First-principles data

1. magnesium monoxide (MgO), V_{Mg}–V_{O} complex, charge -1, spin 1/2, about C4v symmetry, nucleus: Mg with 5 O at 2.04 to 2.09 Å, with the most spin: HSE06 ²⁵Mg quadrupolar coupling constant C_Q 4.44 MHz, asymmetry of the EFG tensor 0.00, Voronoi spin population of the atom 0.177 electrons, site-projected net spin of s character (PAW sphere) 0.009 electrons, N_p↑ − N_p↓ in the atom's PAW sphere 0.011 electrons, atomic d spin population ρ_d (PAW sphere) 0.004 electrons